r²SCAN on HSE06 geometries predicts that tantalum at the hafnium position adjacent to strontium at the hafnium position in ordered Hf0.5Zr0.5O2 (Pc) (polar orthorhombic phase, Hf and Zr in alternate (001) planes, charge -2, spin 1/2, about C1 symmetry, nucleus: Zr with 7 O at 2.07 to 2.23 Å, 3.44 Å from the atom with the most spin) (remark: not checked against measurements) has a quadrupole coupling eQVzz/h of ⁹¹Zr of -24.2 MHz. HSE predicts that gallium at the zirconium position adjacent to carbon at the oxygen position in m-zirconia (charge +2, spin 1/2, on the O site with 3 Zr at a mean 2.09 Å, about C1 symmetry, nucleus: Zr with 7 O at 2.05 to 2.30 Å, 3.47 Å from the atom with the most spin) has a quadrupole coupling eQVzz/h of ⁹¹Zr of -44.3 MHz, a field-gradient asymmetry η of 0.24, a net spin on the atom (in its Voronoi cell) of 0.011 electrons, a net s spin on the atom (in its PAW sphere) of 0.003 electrons, a net p spin on the atom (in its PAW sphere) of 0.001 electrons and a net d spin on the atom (in its PAW sphere) of 0.008 electrons. r²SCAN on HSE06 geometries predicts that P on Si's site next to P on Si's site in ZrSiO4 (I41/amd) (charge +1, spin 1/2, about Cs symmetry, nucleus: Zr with 8 O at 2.18 to 2.37 Å, with the most spin) (remark: not checked against measurements; this charge is never the stable one) has a quadrupole coupling eQVzz/h of ⁹¹Zr of -57.3 MHz. DD-PBE0 on HSE06 geometries gives the oxygen self-interstitial adjacent to zirconium at the hafnium position in orthorhombic HfO2 (hafnium oxide) (Pca2_1) (charge -1, spin 1/2, about C1 symmetry, nucleus: Zr with 8 O at 2.05 to 2.32 Å, part of the defect, 4.3 Å from the atom with the most spin) (remark: this charge is never the stable one; the electron may be partly the host's own) a quadrupole coupling eQVzz/h of ⁹¹Zr of -20.2 MHz and a net spin on the atom (in its Voronoi cell) of 0.021 electrons.